Calculated properties

When Ra2CuWO6 (I4/mmm, #139) is calculated with r2SCAN+U, the NN W–O separation is 1.91 Å, the NN Cu–O separation is 2.02 Å and the NN Ra–O separation is 2.82 Å.

When SrCaAsBr (R3m) is calculated with r2SCAN+rVV10, the NN Ca–As separation is 2.90 Å, the NN Sr–As separation is 3.03 Å and the NN Ca–Br separation is 3.26 Å.

When BaYPd10 (Pmmm, #47) is calculated with r2SCAN, the distance between nearest palladium atoms is 2.63 Å, the NN Y–Pd separation is 2.92 Å and the NN Ba–Pd separation is 3.19 Å.

When Zr3Ti2Bi3 (P6_3/mcm, #193) is calculated with r2SCAN, the distance between nearest titanium atoms is 2.85 Å and the NN Zr–Bi separation is 2.94 Å.